PBEsol + transition-state theory with r2SCAN vibrations run on Si adatom on Ru/Si-terminated Pnma Ru2Si(010), ideal cut (remark: the same calculation in r2SCAN missed its lab check on pure metals' adatoms; this ideal face wouldn't be stable in equilibrium) finished: log10 of the defect's own diffusion coefficient in cm²/s at 300 °C (across [100]) = -15.3
RPBE + transition-state theory with r2SCAN vibrations run on RhSi (space group Pnma), Si vacancy (remark: the same calculation in r2SCAN missed its lab check on diffusion in compounds) finished: log10 of the defect's own diffusion coefficient in cm²/s at 300 °C (along c) = -15.1
PBEsol + transition-state theory with r2SCAN vibrations run on Ni adatom on Al/Ni-terminated D513 Ni2Al3(11-20), ideal cut (remark: the same calculation in r2SCAN missed its lab check on pure metals' adatoms; this ideal face wouldn't be stable in equilibrium) finished: log10 of the defect's own diffusion coefficient in cm²/s at 300 °C (across [001]) = -24.9, log10 of the surface mass-transport diffusivity δD in cm³/s at 100 °C (across [001], stoichiometric crystal) = -49.8, log10 of the surface mass-transport diffusivity δD in cm³/s at 300 °C (across [001], stoichiometric crystal) = -35.6, log10 of the surface mass-transport diffusivity δD in cm³/s at 400 °C (across [001], stoichiometric crystal) = -31.7
RPBE + transition-state theory with r2SCAN vibrations run on ZrAl (space group #63), Al–vacancy pair on the Zr sublattice (remark: the same calculation in r2SCAN missed its lab check on diffusion in compounds; its lowest form is Al vacancy plus 2 × Al on Zr's site) finished: log10 of the defect's own diffusion coefficient in cm²/s at 300 °C (along c) = -16.3
PBEsol + transition-state theory with r2SCAN vibrations run on Rh adatom on the Al-terminated (210) surface of CsCl-type RhAl, ideal cut, lowest-energy termination (remark: the same calculation in r2SCAN missed its lab check on pure metals' adatoms) finished: log10 of the defect's own diffusion coefficient in cm²/s at 300 °C (along [001]) = -15.1, log10 of the surface mass-transport diffusivity δD in cm³/s at 100 °C (along [001], stoichiometric crystal) = -38.5, log10 of the surface mass-transport diffusivity δD in cm³/s at 300 °C (along [001], stoichiometric crystal) = -28.3, log10 of the surface mass-transport diffusivity δD in cm³/s at 400 °C (along [001], stoichiometric crystal) = -25.4
r2SCAN + transition-state theory with r2SCAN vibrations run on Al₂Lu (space group #227), Al–Lu vacancy pair (remark: this method missed its lab check on diffusion in compounds) finished: log10 of the defect's own diffusion coefficient in cm²/s at 300 °C = -9.8
RPBE + transition-state theory with r2SCAN vibrations run on the Al vacancy on Al-terminated C15 Al2Sc(111), ideal cut, lowest-energy termination (remark: the same calculation in r2SCAN missed its lab check on pure metals' adatoms) finished: log10 of the defect's own diffusion coefficient in cm²/s at 300 °C = -6.3, log10 of the surface mass-transport diffusivity δD in cm³/s at 100 °C (stoichiometric crystal) = -27.8, log10 of the surface mass-transport diffusivity δD in cm³/s at 300 °C (stoichiometric crystal) = -21.2, log10 of the surface mass-transport diffusivity δD in cm³/s at 400 °C (stoichiometric crystal) = -19.3
r2SCAN + transition-state theory with r2SCAN vibrations run on IrSi (space group #62), Si–vacancy pair on the Ir sublattice (remark: this method missed its lab check on diffusion in compounds; the perfect crystal would probably distort at 0 K; a lower path may exist; the crystal distorts easily, so it may depend on the cell) finished: log10 of the defect's own diffusion coefficient in cm²/s at 300 °C (along b) = -24.9